DFT results

| Compound | Case | Functional | Remark | C_Q(⁶⁷Zn) [MHz] |
|---|---|---|---|---|
| In-Ga-Zn oxide (amorphous, 1:3:6 metal atomic ratio) | Zn atom (bonded to 3 O; to 4 O without the defect; 1.62 Å from the defect) at an O vacancy (charge 0; the missing O was bonded to 1 Ga and 3 Zn; nearest metals Ga at 1.6 Å, Zn at 1.6 Å, Zn at 1.9 Å, Zn at 2.5 Å and Zn at 3.3 Å) | HSE06 on r2SCAN geometries | such values missed their lab check; a learned potential made the glass | 15.2 |